Calculated properties

crystal; case; method; remark; VBM relative to the vacuum level above [eV]; CBM energy referenced to the top-surface vacuum level [eV]
parallel-stacked bilayer MoSi2N4 (AbBcBbA BcCaCcB); out-of-plane pressure of 2 GPa, stacking labeled bottom to top, anions in uppercase; DFT (LDA); not checked against measurements; -5.281; -3.797